## amorphous oxide of In and Zn in the atomic ratio 1:1, H atom (neighbours Zn at 1.73 Å (which has 3 O), Zn at 1.77 Å (3 O); nearest O at 2.54 and 2.66 Å) at an O vacancy holding one H (charge -1; as H on metal; the missing O was bonded to 1 In and 2 Zn; nearest metals Zn at 1.7 Å, In at 1.9 Å, Zn at 2.0 Å, Zn at 3.1 Å and Zn at 3.4 Å)
LAK on r2SCAN geometries results
remark: such values missed their lab check, which had only other elements; a learned potential made the glass; it may ionize in a larger cell; metals trap two of the electrons, and in HSE06 such forms are almost never as stable as charge +1
nuclear quadrupole coupling constant C_Q of ²H: 0.047 MHz
asymmetry ηQ of the quadrupole coupling tensor: 0.39

## bare, unpassivated (10-10) AlN, surface Al atom (bonded to 3 N, and to Co of the adsorbate; level with the adsorbate-free surface's top heavy atom) beside intact adsorbed CoCp(CO)2, coverage 1.08 per nm²
r2SCAN+rVV10 results
shortest Al–N bond length: 1.81 Å
longest Al–N bond length: 1.90 Å
aluminum–cobalt bond distance to the adsorbate: 2.73 Å

## the aqueous half-reaction [WO3F(OH)]²⁻ + H2O + e⁻ ⇌ [WO2F(OH)3]³⁻
LC-ωPBE-D3(BJ)/SMD//B3LYP-D4 with no outer waters and a literature proton hydration energy results
remark: the same calculation in ωB97M-V/SMD missed its lab check; the method's mean absolute error on like measurements is 0.44 V
standard half-cell reduction potential versus SHE: -2.34 V

## dimerized Si(100) slab (2×1 reconstruction, one terminal H per dimer atom), band of the twist of CH2 bonded to two C (mixed with the twist of CH2 bonded to C and Si; one mode per cell) at the reacting site after the step Si-H* + Si(nPr)Cl3 → Si-Si(nPr)Cl2* + HCl, 1.2 nm² cell
r2SCAN+rVV10 results
remark: not checked against measurements; the product may have lower forms
per-cell infrared absorption intensity for light polarized normal to the surface: 0.3 km/mol

## gas-phase dissociative ionization e⁻ + TeH(hmds) → Te(hmds)⁺ + H + 2 e⁻, hmds: bis(trimethylsilyl)amido
r2SCAN-D4//ωB97X-D3(BJ) results
remark: not checked against measurements
thermodynamic energy threshold E_thr at 0 K: 9.54 eV

## (110) surface of molybdenum with a 2×1 superstructure of oxygen in threefold hollows at half-monolayer coverage, surface Mo atom (bonded to 2 O and 10 Mo, and to O of the adsorbate; 1.0 Å below the adsorbate-free surface's top heavy atom) beside reacted Hf(OtBu)4 (split into C12H27HfO3 (on O) and C4H9O (on Mo)), coverage 0.55 per nm²
r2SCAN ΔSCF on r2SCAN+rVV10 geometries results
remark: its lab check passed, but had no case like this; other products may be lower
Mo 3d5/2 binding energy (referenced to the Fermi level, calibrated to one measured line): 228.47 eV
binding energy offset of the molybdenum 3d5/2 photoemission peak from the substrate's own peak: 0.57 eV
initial-state term of ΔEB(Mo 3d5/2) relative to the substrate line: 0.66 eV
final-state contribution to the Mo 3d5/2 core-level shift relative to the substrate peak: -0.09 eV

## clean monoclinic HfO2(-111) slab, N atom (bonded to H, N and C) of intact adsorbed benzotriazole, coverage 0.76 per nm²
PBEsol ΔSCF on r2SCAN+rVV10 geometries results
remark: its lab check passed, but had no case like this; at best metastable, as a reacted form is lower
N 1s core ionization energy (relative to the vacuum level of the surface with no adsorbate, calibrated using one experimental peak): 407.67 eV

## alpha-Al2O3 [R-3c], vanadium (V, which isn't a vacancy) on Al's site, charge -1, spin 3/2, about C3 symmetry, nucleus: Al with 6 O at 1.88 to 1.96 Å, 2.63 Å from the atom with the most spin
PBEsol on HSE06 geometries results
remark: the isotropic part lacks core polarization
isotropic hyperfine parameter a for ²⁷Al: -1.13 MHz
²⁷Al dipolar hyperfine coupling b (A∥ = a_iso + 2b): 1.03 MHz

## the aqueous cleavage of the W-O bond of WO2(OH)-OWO2OH (a cluster model of WO3) by HBr, 3 further explicit waters, etchant at 1 mol/L, its parts already together, a path on which the metal first binds the new group
r2SCAN-D4/SMD//B3LYP-D4 results
remark: this method missed its lab check; the metal has fewer neighbors than in many solids, so may react far more easily than its film; the metal may hold too few waters; ωB97M-V's barriers on metals are below measured ones; forms with a further bridge, which can be much lower, were left out
Gibbs energy of activation at 25 °C taken as the largest increase from the reactants or any preceding minimum: 49.7 kJ/mol
log10(k_Eyring/s⁻¹) per bond at 25 °C with 1 mol/L pre-associated etchant: 4.1

## bare Co(0001), ordered monolayer of the carboxylic acid C13H23F3O2 (R-COOH → RCOO* + ½ H2, R = 12,12,12-trifluorododecyl), 4.76 molecules per nm², 1 per cell
optB88-vdW on rev-vdW-DF2 geometries results
remark: not checked against measurements; uncertain by about 0.2 μB
change in spin moment of the ferromagnetic slab upon adsorption: -0.1 μB per molecule

## non-crystalline In–Ga–Zn oxide with [In]:[Ga]:[Zn] = 2:1:2, H atom (neighbours Ga at 1.61 Å (which has 3 O), Zn at 1.86 Å (3 O); nearest O at 2.65 and 2.72 Å) at an O vacancy holding one H (charge 0; as H on metal; the missing O was bonded to 2 Ga and 1 Zn; nearest metals Ga at 1.7 Å, Zn at 1.9 Å, Ga at 2.3 Å, Zn at 3.0 Å and In at 3.4 Å)
r²SCAN results
remark: not checked against measurements; a learned potential made the glass; it may ionize in a larger cell; this form is never the stable one in HSE06
A_iso(¹H): 76.2 MHz
A_min(¹H) (hyperfine principal value of smallest magnitude): 71.0 MHz
middle eigenvalue of the ¹H hyperfine matrix (ordered by magnitude): 72.6 MHz
¹H HFCC (largest-magnitude principal component): 85.0 MHz

## ordered Ga0.75Al0.25P [No. 215], point defect Co_Ga, an ordered alloy
r2SCAN with HSE06 band edges results
remark: this method missed its lab check
most positive thermodynamically stable charge state: 1 e

## hydroxylated monoclinic ZrO2(-111) surface (4.5 bridging OH/nm²), O atom (bonded to O and 3 Zr of the surface) of adsorbed atomic O, coverage 0.75 per nm²
r2SCAN ΔSCF on r2SCAN+rVV10 geometries results
remark: not checked against measurements; a bond of the surface opens
initial-state contribution to the O 1s core-level shift relative to O bonded to 2 H in gas-phase H2O: 1.15 eV

## amorphous form of Ga2O3, O atom (bonded to 3 Ga at 1.84 to 2.14 Å), defect-free, quenched sample 8
r2SCAN with semicore states results
remark: such values missed their lab check; a learned potential made the glass
¹⁷O quadrupolar coupling constant C_Q: 4.79 MHz

## non-crystalline In–Ga–Zn oxide with [In]:[Ga]:[Zn] = 1:1:4, O atom (of those within 4 Å) whose 1s level changes most at an O vacancy (charge 0)
LAK with a full core hole on r2SCAN geometries results
remark: such values missed their lab check; a learned potential made the glass; some sites may ionize in a larger cell; some sites include a lasting rearrangement of the glass
O K-edge XAS centroid shift versus the same atom in the defect-free cell, averaged over 3 sites with 1 In, 1 Ga and 2 Zn neighbours: -0.12 eV
shift of the O K-edge absorption centroid relative to the same atom without the defect, mean over the 5 sites bonded to 4 Zn: -0.16 eV

## polar Pca2_1 ZrO2(111) slab between the (0001) faces of two ruthenium electrodes shorted together, 6 cation planes thick, hcp Ru strained to fit the film, abrupt single-domain model, polarization counted from cubic fluorite, with 1/2 O added and 1/2 H added for each outermost cation at its top interface, polarized away from the top interface
RPBE on r2SCAN+rVV10 geometries results
remark: not checked against measurements
E⊥ in the film (normal to the film plane, negative if opposing P): -0.3 MV/cm

## aqueous-phase H2SO5 oxidation of the Si-Si bond in SiH(OH)-Si on a silicon (100) surface modeled by an edge of a ten-atom silicon cage with H termination, 3 further explicit waters, etchant at 1 mol/L, its parts already together, multistep oxidation
ωB97M-V/C-PCM//B3LYP-D4 results
remark: this method missed its lab check
Gibbs energy of activation at 25 °C taken as the largest increase from the reactants or any preceding minimum: 118.2 kJ/mol
log10(k_Eyring/s⁻¹) per bond at 25 °C with 1 mol/L pre-associated etchant: -7.9

## 3C-SiC [No. 216], point defect Zn_Si, 3C polytype, charge 0, spin 1, about C3v symmetry, nucleus: Si with 4 C at 1.84 to 1.90 Å, 3.74 Å from the atom with the most spin, mean of 3 alike
HSE06 results
spin density integrated over the atom's Voronoi cell: 0.004 electrons
p contribution to the site's PAW-sphere spin magnetisation: 0.003 electrons
d-projected spin magnetization within the atom's PAW sphere: 0.001 electrons

## amorphous oxide of In and Zn in the atomic ratio 1:2, O atom (neighbours Zn at 1.95 Å (which has 4 O), Zn at 1.98 Å (4 O), In at 2.09 Å (5 O), In at 2.21 Å (5 O)), defect-free, quenched sample 3
LAK ΔSCF on r2SCAN geometries results
remark: not checked against measurements; a learned potential made the glass
EB(O 1s) − ⟨EB(O 1s, defect-free film)⟩: 0.08 eV

## P on Si's site with added H near the interface of SiO2 on the polar faces of 4H-SiC, 0.8 Å into the 4H-SiC from interface 1, the Si face, (0001), of 4H-SiC against SiO2
HISS results
remark: one site in one model; its depth differs with its charge; not checked against measurements
dissociation energy for release of a free H atom, defect charge q = 0 in both initial and final states: 2.93 eV
E_bind(H) (isolated-atom reference, exothermic positive, EF = E_CBM of 4H-SiC): 2.18 eV

## non-crystalline In–Ga–Zn oxide with [In]:[Ga]:[Zn] = 1:1:2, In atom (bonded to 5 O; 2.80 Å from the defect) at an O vacancy holding one H (charge +1; as H on metal; the missing O was bonded to 1 In and 2 Zn; nearest metals Zn at 1.9 Å, Zn at 1.9 Å, In at 2.8 Å, Ga at 3.2 Å and Ga at 3.4 Å)
HSE06 on r2SCAN geometries results
remark: such values missed their lab check, which had only other elements; a learned potential made the glass
nuclear quadrupole interaction constant C_Q(¹¹⁵In): -451 MHz

## third TS of the aqueous Al(OH)2(H2O)-AsH2 + HF reaction (Al-As bond-breaking pathway, cluster model of AlAs), 3 further explicit waters, etchant at 1 mol/L, a path on which the metal first binds the new group; at this point: Al-As breaks
ωB97M-V/SMD//B3LYP-D4 results
Wiberg bond index of the Al–As bond to the leaving group: 0.38
IAO partial charge of the central Al: 1.46 e
IAO charge on the leaving As: 0.25 e

## Al7BN8 [No. 8], point defect Mo_i, an ordered alloy
r²SCAN results
remark: the spin is unsure; a lower state may be missing
unpaired electron count at charge +5: 1
unpaired electron count at charge +3: 1
unpaired electron count at charge +2: 2
unpaired electron count at charge +1: 1
unpaired electron count at charge 0: 0.0
unpaired electron count at charge -1: 1

## non-crystalline In–Ga–Zn oxide with [In]:[Ga]:[Zn] = 1:2:1, O atom (bonded to 2 In and 1 Ga at 1.86 to 2.09 Å), defect-free, quenched sample 8
r2SCAN with semicore states results
remark: such values missed their lab check; a learned potential made the glass; the sign means little, as η is near 1
¹⁷O quadrupolar coupling constant C_Q: 4.78 MHz